Computed values

Mo4Ta4W3 in C2/m was studied in PET-OMAD-S (machine-learned potential), where its V/N equals 16.2 Å^3/atom. Within r²SCAN, Y3Cu4Ge4 in Immm is found to have a N(E) within ~0.4 eV of EF of 0.217 states/eV per atom. Within r²SCAN, a substitutional Se impurity at the O site (SeO) in F2FeO2Sb in C2/c (substituted fraction x = 1/12) is found to have a cell length a of 12.24 Å, a lattice parameter b of 5.039 Å, a c lattice constant of 5.590 Å, an average nearest-neighbor distance at the 3-coordinate dopant site of 2.519 Å and an atomic volume change ΔΩ/Ω0 of 5.587 %. Within HSE06, the (100) facet of Au2Pd5Sb in I4/mmm (6.1 Å thick layer) is found to have a theoretical energy band gap of 0.00 eV. A substitutional S impurity at the P site (SP) in IrPZr in Pnma (substituted fraction x = 1/8) was studied in r²SCAN, where its cell length a equals 6.562 Å, its lattice parameter b equals 3.823 Å, its c lattice constant equals 7.399 Å, its average nearest-neighbor distance at the 9-coordinate dopant site equals 2.662 Å and its atomic volume change ΔΩ/Ω0 equals 0.601 %. Within PET-OMat-S (machine-learned potential), Ge2LuMn2 in I4/mmm is found to have a V/N of 16.3 Å^3/atom. Within r²SCAN, AlGa2P3 in C222 (remark: doubtful) is found to have an electron band mass of 0.37 mₑ. Cd substituting for Zn (site 1 of 4) in ZrTi3Zn8 in P3m1 (1 in 24) was studied in r²SCAN, where its N(E) within ~0.4 eV of EF equals 0.441 states/eV per atom, its electron spin polarization in an energy window around EF equals -7.14 %, its net μ_spin per cell equals 16.34 Bohr magnetons and its max. atomic spin moment ms equals 1.413 Bohr magnetons. Neutral Co on the Si site (CoSi) (site 4 of 4) in Co3NiSi8 in C2/m (36 atoms per supercell) was studied in PBEsol, where its N(E) within ~0.4 eV of EF equals 0.355 states/eV per atom and its electron spin polarization in an energy window around EF equals -3.47 %. Within PBEsol, a substitutional Ti impurity at the Si site (TiSi) in orthorhombic CZSiS (substituted fraction x = 1/4) is found to have a substitutional energy of -1.36 eV. Within r2SCAN+D3(BJ), a neutral S-site vacancy (VS) (site 4 of 7) in Hf3S7SeTa in P3m1 (36 atoms per supercell) is found to have a N(E) within ~0.4 eV of EF of 0.202 states/eV per atom. Ag4AuCuN2Te8 in P-4 was studied in r²SCAN, where its V/N equals 26.2 Å^3/atom. Within optB88-vdW, neutral Te on the Se site (TeSe) in Al2Se4Te in I4/m (supercell size: 28 atoms, reference: pure elements) is found to have an E_f of 0.67 eV. Within PET-OMAD-S (machine-learned potential), ordered Ga0.4Al0.6As0.6Sb0.4 in Imm2 is found to have a ΔEf of -0.25 eV/atom. The (010) facet of CsF7HI in P-1 (15.5 Å thick layer) was studied in HSEsol+SOC, where its ionisation energy equals 9.26 eV. CaAgPb2 in P4/nmm was studied in r²SCAN, where its N(E) within ~0.4 eV of EF equals 0.447 states/eV per atom. ZB indium(III) phosphide was studied in DSH, where its theoretical largest Eg near the Fermi energy equals 1.441 eV and its theoretical gap between the highest occupied and lowest unoccupied levels equals 1.441 eV. Experiment gives it a band gap of 1.35 eV (300 K). MoReSe8TaW in Pmm2 was studied in MS-B86bl (remark: doubtful: it includes the strain energy of another functional's geometry), where its ΔEf equals -0.45 eV/atom. The (010) facet of CuLaO3 in Pbcm (19.0 Å thick layer) was studied in WC, where its ionisation energy equals 4.57 eV. Within PET-OMat-S (machine-learned potential), Br3ClCsH2Rb in C2 is found to have a compression modulus of 9 GPa. Within v2-sregTM, the (110) surface of Mg2ScPd in F-43m (9.4 Å film) is found to have a N(E) within ~0.2 eV of EF of 0.816 states/eV per atom. Within r²SCAN, a substitutional Co impurity at the Al site (CoAl) in ordered AgAlSe1.5Te0.5 in C2 (x_Co = 25%) is found to have a net μ_spin per cell of 2.026 Bohr magnetons and a max. atomic spin moment ms of 2.187 Bohr magnetons. Within r²SCAN, a film, in (010) orientation, of Ag2F4Pd (thickness t ≈ 9 Å (ordered-cell indices), Cl substitution at the outermost F sites) is found to have a theoretical energy band gap of 1.46 eV. Within r²SCAN, the (001) facet of CuO4Sr in P-1 (6.1 Å thick layer) is found to have an EA of 5.00 eV.